O vacancy close to the o-HfO2(100)/a-SiO2 heterointerface, distance to interface 2 = 3.3 Å, in a-SiO2, Si coordination number 2 / HSE06 (remark: one site in one model; a metastable level; this method missed its lab check) / trap energy above the o-HfO2 valence band maximum, +2/+1 transition: 2.22 eV / ε(+2/+1) below the CBM of orthorhombic HfO2: 3.82 eV / ε(+2/+1) − E_VBM, a-SiO2: 2.69 eV / conduction band minimum of amorphous SiO2 minus the (+2/+1) charge transition level: 4.78 eV / trap energy above the o-HfO2 valence band maximum, +1/0 transition: 0.83 eV / ε(+1/0) below the CBM of orthorhombic HfO2: 5.20 eV